Q: What does r²SCAN give for neutral V(Ti) in Ti3Bi (space group Pm-3n) (32-atom supercell)?
A: The mean outward relaxation of the nearest neighbours around the defect is 0.015 Å and the largest host-atom relaxation distance is 0.126 Å.

Q: What does GGA-PBEsol give for a sheet of MnPt3O8?
A: The calculated largest gap near EF is 0.924 eV and the calculated electronic gap between occupied and empty levels is 0.924 eV.

Task: estimate the MACE-MPA-0+D3(BJ) (machine-learned potential) result for B2CS (space group I-42d).
Answer: Voigt–Reuss–Hill shear modulus 126.3 GPa, VRH Young's modulus 314.0 GPa, elastic stiffness constant C11 321.1 GPa, elastic stiffness constant C12 123.2 GPa, elastic stiffness constant C13 155.1 GPa and elastic stiffness constant C33 325.7 GPa

Q: What does LDA give for ScAgGa (space group P-6m2)?
A: The DOS within ~0.4 eV of EF is 0.630 states/eV per atom.

Q: What does GGA-PBEsol give for a (110) slab of ordered Ba0.5Sr0.5 (space group I4_1/amd) (10.1 Å slab)?
A: The DOS within ~0.2 eV of EF is 1.251 states/eV per atom.

Q: What does r²SCAN give for a (100) slab of Ti2Ir (space group I4/mmm) (4.6 Å slab)?
A: The electron work function is 4.00 eV.

Q: What does GGA-PBEsol give for Ni(Pt) in Cu3Au-type Pt3In (1 in every 24 substituted)?
A: The substitution energy is 0.36 eV.

Task: estimate the MACE-MPA-0 (machine-learned potential) result for Ba3In2O5Se (space group P4/mmm).
Answer: volume per atom 19.7 Å3/atom